- (101) surface of α-cristobalite SiO2 with a single-silanol density of 4.9 nm⁻², N atom (in C8H19HfN2; bonded to 2 C and Hf; accepting an H bond from O) of the adsorbed product of the step O-Hf(NEt2)3* → O-Hf(NEt2)(NEtCHMe)* + HNEt2 (earlier: Hf(NEt2)4 binds at O-H and loses NEt2 as HNEt2), surface concentration Γ = 0.61 nm⁻²: r²SCAN ΔSCF on r²SCAN+rVV10 geometries (remark: not checked against measurements; the product may have lower forms) N 1s core-level shift (CLS) vs. N bonded to 2 C and Hf in gas-phase TDEAH 0.40 eV, initial-state part of the N 1s shift (relative to N bonded to 2 C and Hf in gaseous Hf(NEt2)4) 0.80 eV